crystal, symmetry, system, theory, result
Nb3InTe2I6, "P3m1, no. 156", -, r2SCAN+rVV10, bulk modulus B0 19 GPa
intermetallic MnPd4, "I4/m, no. 87", -, "r2SCAN, from the optical spectrum", free-carrier plasma frequency ωp 3.28 eV
Ba3SiO5, "I4/mcm, no. 140", (101) surface plane, r²SCAN, E_surf 0.8 J/m2
BeGeB22As24, "P-42m, no. 111", -, r2SCAN+rVV10, V/N 14 Å^3/atom
thorium bismuth antimonide (ThBiSb), "I4/mmm, no. 139", -, GGA-PBEsol, bulk modulus B0 75 GPa
intermetallic BaCaIr4, "F-43m, no. 216", (311) surface plane, r²SCAN, E_surf 1.2 J/m2
barium scandium antimonide (Ba2Sc2Sb3), "R-3m, no. 166", -, "a learned potential, on a structure that the potential relaxed and DFT didn't", "MLIP-relaxed volume (no DFT relaxation) 35.27 Å^3/atom; MLIP formation energy (MLIP-relaxed structure, no DFT relaxation) -0.911 eV atom⁻¹; energy relative to competing phases from a machine-learning potential, on a geometry optimized with the potential but not with DFT 222 meV/atom"
intermetallic Zr4Mo3Re3Tc2, "Amm2, no. 38", -, "Ziman's formula (on r2SCAN's electron-phonon coupling, with PBEsol's spin-orbit correction)", "phonon-limited TCR at 300 K (r2SCAN, including any SOC correction) 0.358 % per K"